According to r2SCAN, H4CdO2F2 (C2/m) (constrained to the H4NiO2F2 lattice) has a computed smallest direct gap of 4.710 eV.

At the HSE06+D3 level, ordered GaI0.5Br0.5 (C2/m) ((001) in-plane biaxial strain of -1.6%) shows a computed smallest direct gap of 1.492 eV, an energy relative to the unstrained cell of 3.429 meV/atom and a mean in-plane stress, positive in tension of -0.941 GPa.

According to GLLB-SC, Ba4Ca2SnGeTe8 (C2/m) (strained +4.5% in shear between [001] and [010]) has a computed smallest direct gap of 2.574 eV.

At the mBJ level, Ca4ZnSe5 (R-3m) shows a computed smallest direct gap of 3.241 eV.

At the B3PW91 level, CuGaTeS (Cc) ((001) in-plane biaxial strain of +1%) shows a computed smallest direct gap of 1.866 eV.

According to RS-DDH, LuScCu2O2Se2 (P4mm) (-4.5% uniaxial strain along [110]) has a computed smallest direct gap of 2.141 eV and a median energy of the optical transitions of 6.097 eV.

According to r2SCAN, SrGa2O4 (Pnma) has a computed smallest direct gap of 3.571 eV.

According to HSEsol, WMo2Se4Te2 (P3m1) has a computed smallest direct gap of 1.055 eV.

At the GW (G₀W₀@HSE06) level, carbon diselenide (Pa-3) shows a computed smallest direct gap of 4.709 eV.

At the HSE06 level, SrMoO4 (I41/amd) shows a computed smallest direct gap of 5.549 eV.

According to LDA, anti-K2NiF4-type Ca4As2O ((100) in-plane biaxial strain of +1.5%) has a computed smallest direct gap of 1.262 eV.

At the r2SCAN level, LaScAl2O6 (P-3m1) shows a computed smallest direct gap of 4.444 eV.

According to PBEsol, CoPSe (P21/c) (at 12 GPa) (remark: doubtful: the gap is so narrow that the bands may be crossed or inverted) has a computed smallest direct gap of 0.646 eV.

According to LDA, gallium(III) sulfide (Cm) (-0.8% [001] uniaxial strain) has a computed smallest direct gap of 1.193 eV. Experiment gives unstrained Ga2S3 (Cc) a band gap of 2.8 eV.

At the PBEsol level, Na3VSSe3 (R3m) (constrained to the Ag3VSSe3 lattice) shows a computed smallest direct gap of 1.623 eV.

At the M11 level, sulfur dioxide (P42/mbc) shows a computed smallest direct gap of 11.58 eV.